First-principles data

When ordered PdTe0.5Se0.5S (P1, No. 1) (P1 atomic arrangement with 67% mixed pairs) is calculated with PET-MAD-S 1.6 (machine-learned potential) (remark: doubtful: it relaxed to a cell whose proportions differ from the given one's by over 8%), the energy relative to the P21 order is -1.768 meV/atom.
When Al2 Co1 Pt1 (R3, No. 146) is calculated with DFT-LDA (remark: doubtful: it includes the strain energy of another functional's geometry), the energy relative to the P21 order is -8.425 meV/atom.